DFT results

Compound; Symmetry; Case; Method; Remark; Result
TaNbRu2; P2/m; (100) surface, 13.5 Å film; rev-vdW-DF2; doubtful: it includes the strain energy of another functional's geometry; surface energy 2.50 J/m2
cubic Na₃SbSe₄ (001) surface; -; 7.4 Å film; r2SCAN+D4; -; calculated band gap 1.97 eV
BaTi₂As₂O; P4/mmm; Y-for-Ba substitution, 1 in 4; DFT-PBEsol; -; density of states within about 0.4 eV of the Fermi level 0.643 states/eV per atom
SnGeTe2; Cm; (010) surface, 4.3 Å film; DFT-PBEsol; -; surface energy 0.27 J/m2